With MACE-MPA-0 (machine-learned potential), we obtain for CoZrSi₂ (Pmn2₁, #31) a lowest zone-center optical phonon frequency (negative if imaginary) of 39.70 cm⁻¹.
Calculations on Al4HfZrC5 (R3m) (+1.5% biaxial strain in the (0001) plane, other dimensions held) with PBEsol yield a DOS within ~0.4 eV of E_F of 0.167 states/eV per atom, an energy relative to the unstrained structure of 8.196 meV per atom and an average in-plane normal stress (+ tensile, − compressive) of 7.240 GPa.